Calculations on an In atom (bonded to 5 O; 3.23 Å from the defect) at an O vacancy holding two H (charge 0; as two H on metals; the missing O was bonded to 2 In and 2 Ga; nearest metals Ga at 1.8 Å, In at 2.1 Å, Ga at 2.4 Å, In at 2.5 Å and In at 3.6 Å) in amorphous InGaZnO4 (cooled at 270 K/ps) with DFT-r2SCAN (remark: such values missed their lab check, which had only other elements; a learned potential made the glass; the sign means little, as η is near 1) yield a C_Q(¹¹⁵In) of -236 MHz and an EFG asymmetry parameter η of 0.98.
Calculations on the band of the scissor of SiH2 bonded to I and O (one mode per cell) at the reacting site after the step O-H* + SiH2I2 → O-SiH2I* + HI on amorphous SiO2 with 4.1 OH per nm² (1.5 nm² cell) with r2SCAN+rVV10 (remark: such values missed their lab check in r2SCAN+rVV10; one small patch, and a learned potential made the glass; the product may have lower forms) yield a harmonic wavenumber of 962 cm-1.